First-principles data

## Cu$_2$HgSnS$_2$Te$_2$ (No. 5), Zn at the Cu position, substitution level 1/8
SevenNet-0 (machine-learned potential) results
substitution energy: -0.66 eV

## Ta$_2$Pt$_2$Se$_5$Te$_3$ (No. 156), P at the Se position (site 5 of 5), substitution level 1/20
SCAN+rVV10 results
substitution energy: 0.45 eV

## ε-Fe$_5$Al$_8$, Au at the Al position (12-fold site), substitution level 1/16
WC results
remark: doubtful: it includes the strain energy of another functional's geometry
substitution energy: 0.41 eV

## Hf$_5$TiC$_3$N$_3$ (No. 156), B at the C position (site 1 of 3), substitution level 1/9
PBEsol results
substitution energy: 0.87 eV

## LiLa$_2$AuO$_2$Te$_2$ (No. 115), N at the O position (site 2 of 2), substitution level 1/8
HSE06 results
substitution energy: 4.81 eV

## BaZrAs2O8 (P-3), Si substituting for As, 1 in 6
r2SCAN results
substitution energy: -2.48 eV

## Hf$_2$Ge (No. 140), Ga at the Ge position, substitution level 1/8
r2SCAN results
substitution energy: 0.58 eV

## WCrMn$_4$ (No. 216), Sb at the Cr position, substitution level 1/4
MACE-MPA-0 (machine-learned potential) results
substitution energy: 1.15 eV

## KYTe2 (R-3m), Sb substituting for Te, 1 in 14
revTPSS results
remark: doubtful: it includes the strain energy of another functional's geometry
substitution energy: 2.38 eV

## Cu$_2$ZnSiSe$_2$Te$_2$ (No. 5), Sb at the Si position, substitution level 1/4
MACE-MPA-0 (machine-learned potential) results
substitution energy: 0.74 eV

## LuF$_3$ (No. 221), S at the F position, substitution level 1/24
r2SCAN results
substitution energy: 5.67 eV

## Cu$_2$ZnSiS$_2$Te$_2$ (No. 42), I at the Te position, substitution level 1/8
HSE06 results
substitution energy: 1.33 eV

## SnSb$_2$Te$_4$ (No. 166), Au at the Sn position, substitution level 1/4
optB86b-vdW results
remark: doubtful: it includes the strain energy of another functional's geometry
substitution energy: 0.95 eV

## HfGe$_2$Si$_3$N$_8$ (No. 166), Al at the Si position, substitution level 1/6
BEEF-vdW results
remark: doubtful: it includes the strain energy of another functional's geometry
substitution energy: 0.38 eV

## In3AlAsSb3 (Amm2), S substituting for As, 1 in 4
r2SCAN results
substitution energy: 0.06 eV

## Mg$_3$Zn$_4$S$_2$Se$_5$ (No. 160), As at the S position (next to 4 Zn), substitution level 1/6
GAM results
remark: doubtful: it includes the strain energy of another functional's geometry
substitution energy: 2.24 eV

## TiPdGe (P-62m), Pb substituting for Pd, 1 in 9
r2SCAN results
substitution energy: 3.55 eV

## RuNi$_3$Al$_4$ (No. 65), Au at the Ru position, substitution level 1/4
r2SCAN results
substitution energy: 1.34 eV

## C14 Laves phase KAg$_2$, La at the K position, substitution level 1/12
WC results
remark: doubtful: it includes the strain energy of another functional's geometry
substitution energy: -0.57 eV

## chalcopyrite AgInS$_2$ (No. 122), Hg at the In position, substitution level 1/10
MS2 results
remark: doubtful: it includes the strain energy of another functional's geometry
substitution energy: 2.03 eV

## La$_2$ScPd$_4$Si$_3$ (No. 21), Ga at the Si position (5-fold site), substitution level 1/9
PBEsol results
substitution energy: 0.38 eV

## Zr3V2C5 (R-3m), Ti substituting for Zr (site 2 of 2), 1 in 12
r2SCAN results
remark: doubtful: the cells may differ in a second way, such as a distortion that only some of them made, so their differences needn't come from the stated change
substitution energy: 0.00 eV

## Ni$_5$GeSi (No. 123), Bi at the Ge position, substitution level 1/4
PET-OMAD-S (machine-learned potential) results
substitution energy: 1.96 eV

## In$_5$GaAs$_5$Sb (No. 8), Te at the As position (site 1 of 5), substitution level 1/15
optB88-vdW results
remark: doubtful: it includes the strain energy of another functional's geometry
substitution energy: 0.11 eV